When the (110) HfY4N5 surface [I4/m, No. 87] (slab thickness = 21.3 Å) is calculated with HSE06, the work function φ is 1.81 eV. We ran r2SCAN+D3(BJ)-ATM on CuAsO4 [I-4] and found that its theoretical largest energy gap near the Fermi level is 2.841 eV and its theoretical HOMO-LUMO gap is 1.030 eV. When the (100) MnMg2Se3 surface [Imm2, No. 44] (slab thickness = 6.3 Å) is calculated with HSE12 (remark: not the ground state), the electron affinity is 3.04 eV. We ran optPBE-vdW on a neutral H interstitial in SrVNiAs2 [I-4m2] (25-atom cell, from the pure elements) (remark: doubtful: it includes the strain energy of another functional's geometry) and found that its defect formation energy is 0.56 eV.